Computed values

When Mg2Zr3As5 [C2/m] is calculated with r2SCAN, for its lowest face, the surface energy is 0.59 J/m² and the work function is 4.17 eV. We ran RPBE on a (001)-oriented Ho3NiBi3 surface [I-4m2] and found that its adsorption energy of C by RPBE is 4.00 eV, its adsorption energy of CH3 by RPBE is 1.21 eV and its adsorption energy of C less that of CH3 by RPBE is 2.79 eV. We ran VASP (PBEsol, Makov-Payne) on three-coordinate oxygen vacancy neighboring tin and lanthanum in the polar HfO2 polymorph at a relative chemical potential Δμ(O) of −2 eV (remark: Fermi level 2 eV below the conduction edge) and found that its formation energy is 2.09 eV. We ran r2SCAN on ordered Hf0.5Ti0.5N [Pmmn] and found that its density is 9.92 g/cm³, its energy above competing phases is 35 meV/atom, its cohesive energy is 7.05 eV/atom and its states at Fermi level is 0.35 per eV per atom. When CuAl5Se8 [F-43m] is calculated with r2SCAN+rVV10, the density is 4.75 g/cm³, the energy above competing phases is 13 meV/atom and the cohesive energy is 4.09 eV/atom. When a (11-20)-oriented GaAl3P2Se2 surface [R3m] is calculated with r2SCAN+rVV10, the ionisation energy by the slab's functional is 5.17 eV and the electron affinity by the slab's functional is 3.73 eV. When KYS2 [R-3m] is calculated with r2SCAN+rVV10, the formation energy is -2.21 eV per atom. When TlGaF6 [R-3] is calculated with r2SCAN+rVV10, the density-of-states mass of the electrons is 0.56 mₑ, the electron mass in the lightest direction is 0.53 mₑ, the electron mass in the heaviest direction is 0.60 mₑ, the density-of-states mass of the holes is 10.45 mₑ, the hole mass in the lightest direction is 3.81 mₑ and the hole mass in the heaviest direction is 4.70 mₑ. We ran r2SCAN+rVV10 on NbO2(NO3) [P21/m] and found that its calculated least direct gap is 3.11 eV. We ran r2SCAN+rVV10 with independent particles and HSE06's gap, at long wavelengths on Cd2(PO4)(OH) [P-1] (gap: HSE06, wavelength: 589, thickness: 500) and found that its long-wave refractive index by independent particles is 1.70 and its long-wave birefringence by independent particles is 0.037. When a (01-11)-oriented Ac2O3 surface [P-3m1] is calculated with r2SCAN, the ionization energy is 4.63 eV. When AgCuZnBr4 [Pc] is calculated with PBEsol, the density is 4.95 g/cm³. We ran r2SCAN on SrLaGe [Pnma] (remark: the magnetic order is undecided) and found that its magnetic moment is 0.12 μB per atom. We ran r2SCAN on SrNi2Si2 [I4/mmm] and found that its density is 5.19 g/cm³, its cohesive energy is 4.65 eV/atom and its states at Fermi level is 0.57 per eV per atom. When a (10-11)-oriented BaAlGe surface [P-6m2] is calculated with PBE, the surface energy is 0.53 J/m². We ran r2SCAN+rVV10 on NbSiSb [P4/nmm] and found that its magnetic moment is 0.00 μB per atom. When rocksalt BaS [Fm-3m] is calculated with r2SCAN, the shear modulus is 26 GPa and the Young's modulus is 65 GPa. When CoSn-type PtTl (compare: structure) is calculated with RPBE against the same structure, the energy in RPBE above the lower structure in its try's report is 6 meV per atom. When Si: silicon with 3 B added and 4 Si removed, in charge state −1, structure a0a5e8 is calculated with r2SCAN, the energy from the start is -0.45 eV. When a (110)-oriented Li2PdBi surface [F-43m] is calculated with r2SCAN+rVV10, the work function is 4.11 eV. We ran r2SCAN+rVV10 on Au3NbTe4 [P-43m] and found that its calculated band gap is 1.18 eV. When LiMgHf2Al2 [P-4m2] is calculated with PBE, the density is 6.35 g/cm³, the energy above competing phases is 184 meV/atom, the cohesive energy is 3.90 eV/atom and the states at Fermi level is 0.67 per eV per atom. When L12 PtAu3 is calculated with r2SCAN+rVV10, the magnetic moment is 0.00 μB per atom. When BaMgZnCl6 [Pc] is calculated with r2SCAN+rVV10, the magnetic moment is 0.00 μB per atom.